DFT results

Crystal & Case & Functional & Kinetic energy of GeCl along the surface normal at t = 156.27 fs [eV] & Kinetic energy of GeCl along the surface normal at t = 192.04 fs [eV] \\
\hline
Si0.5Ge0.5(100)-(2×1):Cl surface with one Cl bonded to each dimer atom & recoil ejection of GeCl from the surface, kick along the outward normal to the group GeCl as a whole, which has 1 Ge-Ge and 2 Ge-Si bonds to the surface and whose Ge lies 2.07 Å below the highest atom, 1.22 nm² cell at 0 K, one trajectory after a recoil of 7.664 eV & r²SCAN molecular dynamics & 1.15 & 0.91 \\